First-principles data

Compound & Space group & System & Method & Remark & Result & experiment \\
\hline
ordered In$_{0.75}$Ga$_{0.25}$As$_{0.5}$P$_{0.5}$ & Pmm2 & - & PBEsol & - & formation energy -0.23 eV per atom & - \\
CsDyS2 & P63/mmc & - & PBEsol & - & net magnetic moment 1.25 μB per atom & - \\
Fe7Al2 & P-3m1 & at 6 GPa & rev-vdW-DF2 & - & net magnetic moment 1.58 μB per atom & - \\
TiNbZn$_2$ & P4/mmm & uniaxial strain ε = +1% along [100] & r2SCAN & - & density of states within about 0.2 eV of the Fermi level 0.616 states/eV per atom; mean Fermi velocity 4.165 10⁵ m/s; energy relative to the unstrained cell 0.626 meV/atom; uniaxial stress, positive in tension 1.318 GPa & - \\
Hf$_5$Al & Cmmm & - & HISS & - & lowest optical phonon at the zone centre (negative if imaginary) 102.3 cm⁻¹ & - \\
CsSnGaF6 & P1 & - & r2SCAN & - & shear modulus (Hill average) 11.66 GPa; Young's modulus (Hill average) 29.61 GPa; Poisson's ratio (Hill average) 0.269; longitudinal speed of sound in a polycrystal 2.897 km/s; transverse speed of sound in a polycrystal 1.627 km/s; elastic Debye temperature 204.8 K & - \\
ZrTiRh & P4/nmm & - & PBEsol & without LO-TO splitting & highest zone-center phonon frequency 297 cm⁻¹ & - \\
Rh$_2$ZnIn & P4/mmm & (110) biaxial strain, ε$_∥$ = +2%, ε$_⊥$ = 0 & mBEEF & - & density of states within about 0.2 eV of the Fermi level 0.321 states/eV per atom; mean Fermi velocity 6.479 10⁵ m/s; energy relative to the unstrained cell 17.03 meV/atom; mean in-plane stress, positive in tension 8.578 GPa & - \\
SrNiTeO$_6$ & P312 & +3.6% equibiaxial strain in (0001) & PBEsol+U & - & mean electronic relative permittivity 5.679; long-wavelength refractive index (mean over directions) 2.383 & - \\
SnPtS$_2$Se$_2$ & C2/m & - & r2SCAN+D3(BJ) & without LO-TO splitting & highest zone-center phonon frequency 327 cm⁻¹ & - \\
Cr$_2$Ta$_2$C$_3$ & C2/m & - & PBEsol+DMFT & - & largest lasting moment of a d shell in the paramagnet 0.221 μB; largest instantaneous moment of a d shell 1.893 μB; mass enhancement of the quasiparticles 1.206 & - \\
Pd$_2$Cu$_3$In$_3$ & P$\bar{6}$2m & - & SOGGA11 & - & volume 17.7 Å³ per atom & - \\
Ga$_2$CS & I$\bar{4}$2d & - & PBEsol & - & hole mass (harmonic mean over directions) 0.323 m_e; shear modulus (Hill average) 66.43 GPa; Young's modulus (Hill average) 166.6 GPa; elastic constant C11 173.9 GPa; elastic constant C12 79.09 GPa & - \\
ordered In$_{0.8}$Al$_{0.2}$P$_{0.8}$Sb$_{0.2}$ & Imm2 & - & PBEsol & without LO-TO splitting & highest zone-center phonon frequency 385 cm⁻¹ & - \\
Ba$_{2}$LaO$_{6}$Ru & R$\bar{3}$ & ε_[0001] = +2%, uniaxial & TASK & not the ground state & theoretical band gap 1.33 eV & - \\
ordered Cd$_{0.125}$Hg$_{0.125}$Zn$_{0.75}$S & P3m1 & - & PBEsol & - & elastic constant C13 47.18 GPa; elastic constant C33 139.6 GPa; elastic constant C44 22.74 GPa; Poisson's ratio (Hill average) 0.331; longitudinal speed of sound in a polycrystal 4.738 km/s; transverse speed of sound in a polycrystal 2.383 km/s & - \\
RbScTe$_2$ & P$\bar{3}$m1 & - & LDA & - & hole mass (harmonic mean over directions) 0.248 m_e; shear modulus (Hill average) 20.07 GPa; Young's modulus (Hill average) 50.57 GPa; elastic constant C11 60.40 GPa; elastic constant C12 21.55 GPa & - \\
Nb$_3$V$_2$Cr & Cmmm & - & PET-MAD-S 1.6 (machine-learned potential) & - & volume 15.5 Å³ per atom & - \\
CsSbSe$_2$ & R3m & - & PBEsol & without LO-TO splitting & highest zone-center phonon frequency 175 cm⁻¹ & - \\
Zr$_4$ZnSnC$_2$ & P$\bar{6}$m2 & - & PBEsol & - & elastic constant C33 210.5 GPa; elastic constant C44 45.61 GPa; Poisson's ratio (Hill average) 0.287; longitudinal speed of sound in a polycrystal 5.522 km/s; transverse speed of sound in a polycrystal 3.018 km/s; elastic Debye temperature 388.9 K & - \\
CaIn2Te4 & I4/m & - & LDA & - & theoretical band gap 0.76 eV & - \\
Cd2Hg4Te3SSe2 & P1 & - & r2SCAN & doubtful: the gap is so narrow that the bands may be crossed or inverted & theoretical band gap 0.02 eV & - \\
HfZrPtN & P$\bar{6}$m2 & - & PBEsol & - & density of states within about 0.2 eV of the Fermi level 0.767 states/eV per atom; shear modulus (Hill average) 60.01 GPa; Young's modulus (Hill average) 163.9 GPa; elastic constant C11 245.1 GPa; elastic constant C12 161.6 GPa; elastic constant C13 178.7 GPa & - \\
AlB$_4$N$_5$ & I$\bar{4}$m2 & at p = 2.5 GPa & r2SCAN & - & change in volume -0.726 % & - \\
Li$_2$PbGeS$_3$Se & Cm & -2% equibiaxial strain in (010) & PET-MAD-S 1.6 (machine-learned potential) & - & volume 21.3 Å³ per atom & - \\
ordered Cd$_{0.2}$Zn$_{0.8}$Se$_{0.2}$Te$_{0.8}$ & R3m & - & PET-OMAD-S+D3(BJ) (machine-learned potential) & - & shear modulus (Hill average) 21.02 GPa; Young's modulus (Hill average) 55.71 GPa; elastic constant C11 84.93 GPa; elastic constant C12 37.33 GPa; elastic constant C13 33.94 GPa; elastic constant C33 98.66 GPa & - \\
NaGaPbO$_4$ & I$\bar{4}$ & - & DD-r2SCANH & - & theoretical band gap 3.98 eV & - \\
AlB2-type TaB2 & P6/mmm & - & r2SCAN & - & lattice constant a 3.088 Å; lattice constant c 3.311 Å; density 12.30 g/cm³; mean distance to the nearest neighbour 1.999 Å; shortest distance from B to its first shell of neighbours 1.783 Å; longest distance from B to its first shell of neighbours 1.783 Å & a = 3.078, c = 3.265 Å (AlB2 type), density = 12.54 g/cm³ (hexagonal, theoretical density) \\
Ga2Se2S & Cm & -1.5% biaxial strain in the (100) plane & r2SCAN+D3(BJ)-ATM & - & energy relative to the unstrained cell 4.814 meV/atom; mean in-plane stress, positive in tension -2.353 GPa & - \\
Cs$_2$Pb$_2$O$_3$ & R$\bar{3}$m & - & LDA & - & elastic Debye temperature 174.2 K & - \\
cubic antiperovskite Ca$_3$GeO & Pm$\bar{3}$m & - & rev-vdW-DF2 & - & lowest optical phonon at the zone centre (negative if imaginary) 106.8 cm⁻¹ & - \\
HfRuCu$_4$ & F$\bar{4}$3m & - & PET-OMat-S (machine-learned potential) & - & lowest optical phonon at the zone centre (negative if imaginary) 112.1 cm⁻¹ & - \\